Calculations on the recoil ejection of HfF4 from the surface of amorphous HfO2 initially with 6.7 OH per nm², after 6.7 per nm² of the OH were replaced with F (HfF4 with its shared ligands kicked outward normal to the surface, its Hf bonded to 2 surface O atoms and its F atoms making 3 bonds to surface Hf, Hf 1.90 Å under the uppermost atom, 1.19 nm², 0 K) with r²SCAN+rVV10 on r²SCAN geometries (remark: not checked against measurements; a learned potential made the glass) yield a single-point removal energy of neutral HfF4 with no geometry optimization of 13.37 eV.

Calculations on the recoil ejection of H from the surface of surface obtained by adding 3.4 HCl units per nm² to clean Si(100) with p(2×2) dimer buckling (T = 0 K, cell area A = 1.18 nm², outward recoil ⊥ surface, H bound to 1 surface Si, height −0.52 Å relative to the topmost atom) with PBEsol on r²SCAN geometries (remark: the same calculation in r2SCAN missed its lab check on differences between elements' cohesive energies) yield an energy to remove a neutral H atom to infinity without relaxation of 3.52 eV.

Calculations on the recoil ejection of Ga from the surface of clean In0.5Ga0.5As(110) surface (primary knock-on atom Ga, 0.84 Å deeper than the outermost atom, 3 Ga–As bonds to the slab, directed along the normal toward vacuum, 1.46 nm² cell, 0 K) with r2SCAN meta-GGA (remark: not checked against measurements) yield an energy to remove a neutral Ga atom to infinity without relaxation of 5.85 eV.

Calculations on the recoil ejection of MoBr from the surface of initially bare Mo(110), then modified (added Br: 4.8 per nm²) (kick along the outward normal to the group MoBr as a whole with ligands that it shared with its neighbours, which has 10 Mo-Mo and 2 Br-Mo bonds to the surface and whose Mo lies 2.13 Å below the highest atom, 0.84 nm² cell at 0 K) with PBEsol on r²SCAN geometries (remark: the same calculation in r2SCAN missed its lab check on differences between elements' cohesive energies) yield a single-point removal energy of neutral MoBr with no geometry optimization of 10.03 eV.

Calculations on the recoil ejection of N from the surface of initially clean Cu(111) with 13.7 N atoms added per nm² (topmost N, bonded to 4 Cu atoms of the slab, initial velocity along the outward normal, 0.66 nm² supercell, T = 0 K) with RPBE on r²SCAN geometries (remark: the same calculation in r2SCAN missed its lab check on differences between elements' cohesive energies) yield an energy to remove a neutral N atom to infinity without relaxation of 5.16 eV.

Calculations on the recoil ejection of ZnF from the surface of wurtzite-phase ZnO (10-10), bare prior to replacing O with 2 F (6.0 per square nanometre) (ZnF (bridging ligands included) kicked normal to and out of the surface, 1 Zn-O, 2 Zn-F and 1 F-Zn bonds to the surface, Zn lying 0.75 Å below the top atom, 1.34 nm² lateral cell, 0 K) with HSE06 on r²SCAN geometries (remark: not checked against measurements) yield a single-point removal energy of neutral ZnF with no geometry optimization of 8.48 eV.

With PBEsol on r²SCAN geometries, we obtain for the recoil ejection of TiF from the surface of initially bare TiN(100), then modified (added F: 22.4 per nm²) (kick along the outward normal to the group TiF as a whole, which has 5 Ti-N bonds to the surface and whose Ti lies 1.77 Å below the highest atom, 0.71 nm² cell at 0 K) (remark: not checked against measurements) a single-point removal energy of neutral TiF with no geometry optimization of 10.59 eV.

With r2SCAN meta-GGA, we obtain for the recoil ejection of Si from the surface of rearranged form of bare β-Si3N4(0001) (kick 25° from the outward normal at a random open azimuth to the Si atom, which has 3 Si-N bonds to the surface and lies 0.66 Å below the highest atom, 1.50 nm² cell at 0 K) (remark: not checked against measurements) an energy to remove a neutral Si atom to infinity without relaxation of 13.12 eV.

Calculations on the recoil ejection of AlH from the surface of initially clean Al(111) with 14.5 H atoms added per nm² (AlH recoiling as a unit along the outward normal, bound to the surface by 3 Al–H bonds, its Al initially 1.58 Å below the uppermost atom, 0.83 nm² supercell at 0 K) with RPBE on r²SCAN geometries (remark: the same calculation in r2SCAN missed its lab check on differences between elements' cohesive energies) yield a single-point removal energy of neutral AlH with no geometry optimization of 4.22 eV.

With PBEsol on r²SCAN geometries, we obtain for the recoil ejection of AlF from the surface of fluorinated α-Al2O3(0001), with 15.3 bridging F per nm², then modified (O replaced by 2 F: 0.7 per nm²) (AlF recoiling as a unit along the outward normal, bound to the surface by 3 Al–F bonds, its Al initially 1.63 Å below the uppermost atom, 1.37 nm² supercell at 0 K) (remark: not checked against measurements) a single-point removal energy of neutral AlF with no geometry optimization of 12.27 eV.

With PBEsol on r²SCAN geometries, we obtain for the recoil ejection of GeO from the surface of initially bare Ge(100), with buckled dimers (p(2×2)), then modified (added O: 0.8 per nm²) (kick along the outward normal to the group GeO as a whole with ligands that it shared with its neighbours, which has 2 Ge-Ge and 1 O-Ge bonds to the surface and whose Ge lies 0.07 Å below the highest atom, 1.28 nm² cell at 0 K) (remark: the same calculation in r2SCAN missed its lab check on differences between elements' cohesive energies) a single-point removal energy of neutral GeO with no geometry optimization of 4.20 eV.

With HSE06 on r²SCAN geometries, we obtain for the recoil ejection of AsS from the surface of GaAs(100)-(2×2), ending in As-S pairs (kick along the outward normal to the group AsS as a whole with ligands that it shared with its neighbours, which has 2 As-Ga and 2 S-Ga bonds to the surface and whose As is outermost, 1.28 nm² cell at 0 K) (remark: not checked against measurements) a single-point removal energy of neutral AsS with no geometry optimization of 7.18 eV.

Calculations on the recoil ejection of N from the surface of initially bare cubic TaN(100), then modified (N replaced by O: 5.2 per nm²) (kick along the outward normal to the N atom, which has 4 N-Ta bonds to the surface and lies 2.38 Å below the highest atom, 0.77 nm² cell at 0 K) with RPBE on r²SCAN geometries (remark: not checked against measurements) yield an energy to remove a neutral N atom to infinity without relaxation of 8.09 eV.

With PBEsol on r²SCAN geometries, we obtain for the recoil ejection of Si from the surface of Si0.5Ge0.5(100)-(2×1) with one H per dimer atom and 6.5 F per nm² substituted for H (kick along the outward normal to the Si atom and not to its ligands, which has 3 Si-F and 1 Si-Ge bonds to the surface or its ligands and lies 0.98 Å below the highest atom, 1.22 nm² cell at 0 K) (remark: not checked against measurements) an energy to remove a neutral Si atom to infinity without relaxation of 17.96 eV.

Calculations on the recoil ejection of H2O from the surface of α-quartz SiO2(0001) with 9.7 geminal silanols per nm² after addition of 1.4 HF per nm² (kick to the intact H2O along +normal (outward), no covalent anchoring, H topmost atom, cell area 1.44 nm², 0 K) with r2SCAN meta-GGA (remark: not checked against measurements) yield a single-point removal energy of neutral H2O with no geometry optimization of 0.75 eV.

Calculations on the recoil ejection of Si from the surface of bare CoSi2(111), ending in a Si-Co-Si trilayer (kick along the outward normal to the Si atom, which has 3 Si-Si and 3 Si-Co bonds to the surface and is outermost, 1.10 nm² cell at 0 K) with PBEsol on r²SCAN geometries (remark: not checked against measurements) yield an energy to remove a neutral Si atom to infinity without relaxation of 6.65 eV.

With RPBE on r²SCAN geometries, we obtain for the recoil ejection of Br from the surface of a-InGaZnO4 dosed with 6.0 HBr per nm², starting from the bare surface (outermost Br atom with 1 Br-Zn bond to the surface, recoil along the outward surface normal, 1.16 nm² cell, 0 K) (remark: not checked against measurements; a learned potential made the glass) an energy to remove a neutral Br atom to infinity without relaxation of 3.42 eV.

With RPBE on r²SCAN geometries, we obtain for the recoil ejection of Ni from the surface of bare Ni(110) (kick along the outward normal to the Ni atom, which has 7 Ni-Ni bonds to the surface and is outermost, 0.68 nm² cell at 0 K) (remark: the same calculation in r2SCAN missed its lab check on differences between elements' cohesive energies) an energy to remove a neutral Ni atom to infinity without relaxation of 4.43 eV.